Within r²SCAN, Zn replacing Al (Zn$_{\mathrm{Al}}$) in B2 AlNi (space group #221) (1 in 16) is found to have a substitution energy of 0.89 eV.

Within SevenNet-l3i5 (machine-learned potential), O substituting for N in Zr2AlN (space group P63/mmc) (1 in 8) is found to have a substitution energy of -1.30 eV.

Within PET-OMat-S (machine-learned potential), a Sb atom occupying a Te lattice site (next to 2 Be and 2 Hg) in orthorhombic BeHgZn2Te4 (space group Pmm2) (sublattice concentration 1/16) is found to have a substitution energy of 0.85 eV.

Within rev-vdW-DF2, Cl replacing Se (Cl$_{\mathrm{Se}}$) in PbSSeSn (space group #156) (1 in 9) is found to have a substitution energy of -0.45 eV.

Within GGA-PBEsol, a substitutional Ga atom (Ga$_{\mathrm{Sn}}$) in gray tin (tin) (1 in 32) (remark: doubtful) is found to have a substitution energy of -0.08 eV.

Pb replacing Al (Pb$_{\mathrm{Al}}$) in AgAlCuNi (space group #216) (1 in 8) was studied in PET-OMAD-S (machine-learned potential), where its substitution energy equals 2.05 eV.

Sn replacing In (Sn$_{\mathrm{In}}$) (site 3 of 3) in ordered In$_{0.75}$Ga$_{0.25}$S (space group #156) (1 in 12) was studied in r²SCAN+rVV10 (remark: doubtful: it includes the strain energy of another functional's geometry), where its substitution energy equals 1.65 eV.

Al replacing Pb (Al$_{\mathrm{Pb}}$) in Pb$_{2}$S$_{6}$Ti (space group #164) (1 in 8) was studied in PBE+D3(BJ), where its substitution energy equals -2.14 eV.